First-principles data

We ran PBEsol on intermetallic BaEu$_{4}$Cd [P4/mmm, No. 123] and found that its formation energy is -0.1 eV/atom. When Zn2Zr3O8 [C2/m] is calculated with r2SCAN+D3(BJ)-ATM, the hole mass (harmonic mean over directions) is 1.504 m_e.